{"compound": "CuSc2InS4", "space_group": "Cmcm", "method": "DFT (r2SCAN)", "mean Bader charge on copper atoms [e]": 0.48, "mean Bader charge on scandium atoms [e]": 1.86, "mean Bader charge on indium atoms [e]": 0.75, "mean Bader charge on sulfur atoms [e]": -1.24}
{"compound": "Y2ScRu", "space_group": "Imm2", "method": "DFT (r2SCAN)", "mean Bader charge on yttrium atoms [e]": 0.98, "mean Bader charge on scandium atoms [e]": 0.89, "mean Bader charge on ruthenium atoms [e]": -2.81}